DFT results

According to rev-vdW-DF2, the reaction RuF* → Ru* + F* on Ru(0001) precovered with 9.8 NH per nm² (1.02 nm² cell) (remark: this method missed its lab check on clean surfaces' barriers; the barrier may be too high, as the path starts above the reactants' lowest state) has an intrinsic activation energy of the surface step, from the adsorbed reactant of 1.53 eV and a transition-state destabilization relative to the clean surface, both energies referenced to the gas (positive = less stable) of 1.36 eV.